First-principles data

amorphous In-Ga-O with In:Ga = 3:1, O atom (bonded to 2 In and 2 Ga; 3.54 Å from the defect) at an O vacancy holding one H (charge -1; as H on metal; the missing O was bonded to 3 In and 1 Ga; nearest metals In at 2.1 Å, Ga at 2.2 Å, In at 2.5 Å, In at 2.7 Å and In at 3.7 Å) / HSE06 on r2SCAN geometries (remark: such values missed their lab check; a learned potential made the glass; it may ionize in a larger cell; metals trap two of the electrons, and in HSE06 such forms are almost never as stable as charge +1; the sign means little, as η is near 1) / C_Q(¹⁷O) 1.78 MHz
CHNH adsorbed on Ru(10-11) / rev-vdW-DF2 (remark: this method missed its lab check) / formation energy taking CH$_{4}$(g), NH$_{3}$(g) and H$_{2}$(g) as reference states 0.11 eV
the gas-phase dissociation SnF4(NCMe)⁺ (rearranged) → SnF3(NCMe)⁺ + F, NCMe: acetonitrile / ωB97M-V//ωB97X-D3(BJ) (remark: not checked against measurements) / E$_{diss}$ at 0 K 1.19 eV
CHC on O-precovered Rh(211) (5.6 O/nm²), surface cell area 1.07 nm² / r2SCAN+rVV10//rev-vdW-DF2 (remark: the same calculation in rev-vdW-DF2 missed its lab check on clean surfaces; the search may have missed a lower arrangement of the layer; the slab's lower magnetic state isn't used) / ΔE$_{form}$ (ref. CH$_{4}$(g) and H$_{2}$(g)) 2.34 eV / change in adsorbate binding energy from the clean surface (positive = weakened, negative = strengthened) 0.75 eV
clean Si(100)-p(2×2) surface with asymmetric dimers, Si atom (bonded to F and 3 C) of intact adsorbed SiMe3F, coverage 0.85 × 10¹⁴ cm⁻² / r2SCAN ΔSCF on r2SCAN+rVV10 geometries (remark: not checked against measurements; at best metastable, as a reacted form is lower) / initial-state part of the Si 2p3/2 shift (relative to Si bonded to F and 3 C in gaseous SiMe3F) 1.82 eV
wurtzite AlN with In on 16.7% of the cation sites, (0001) film at +3% biaxial strain, one quasi-random Al40In8N48 cell / r2SCAN+rVV10 (remark: this method missed its lab check) / k$_{t}$^2 12.6 %
polar Pca2₁ phase of Hf$_{0.5}$Zr$_{0.5}$O$_{2}$ with 12.5 cat.% Sc and compensating vacancies on 3.12% of O sites, stress-free, single Hf$_{14}$Zr$_{14}$Sc$_{4}$O$_{62}$ special quasirandom structure, collective polarization reversal through the nonpolar tetragonal intermediate / r2SCAN+rVV10 / V/N$_{cation}$ at the transition state 33.29 Å3 / calculated electronic band gap (at the transition state) 4.31 eV
tetragonal (P42/nmc) Hf0.5Zr0.5O2 with Ba on 3.12% of the cation sites and compensating vacancies on 1.56% of the O sites, clamped to the polar phase's (111) plane at -2% biaxial strain, in its own lowest orientation, one quasi-random Zr16Hf15BaO63 cell / r2SCAN+rVV10 (remark: not checked against measurements; the tetragonal cell is distorted, and is tetragonal only on average) / pseudocubic short-axis length 5.107 Å / second-longest pseudocubic lattice parameter 5.119 Å / longest pseudocubic lattice parameter 5.186 Å
diffusion of the Al vacancy in bulk RhAl / RPBE (remark: the same calculation in r2SCAN missed its lab check) / E$_{m}$ 1.95 eV
Al in place of one Ti atom 1.0 Å below the Si-terminated C54-TiSi2(111) surface, axes a < b < c / rev-vdW-DF2 (remark: this method missed its lab check on pure metals; the clean surface is partly reconstructed) / E$_{sub}$ (Al replacing Ti, solid Al and Ti as references) 1.83 eV / segregation energy relative to the equivalent site 4.7 Å below the surface (negative if this site is favored) -1.12 eV
bixbyite yttrium sesquioxide, gallium interstitial ($\mathrm{Ga_{i}}$), minimum-energy geometry along the jump path / HSE06 (remark: a rival form or path lies close; not checked against measurements) / V$_{rel}$ (q = +1, E$_{F}$ = VBM) 11.1 Å3 / ΔV$_{rel}$ (q = +1, E$_{F}$ = E$_{C}$) 15.7 Å3
α-cristobalite SiO2(101) with 4.9 single silanols per nm², etch step (*O)3TiF + HF(g) → (*O)2TiF2···*OH (HF adding across the Ti-O back bond; Ti in place of the reacting Si atom), 1.63 nm² cell / r2SCAN+rVV10 / length of the new titanium–fluorine bond in the reaction product 1.82 Å / length of the new oxygen–hydrogen bond in the reaction product 0.97 Å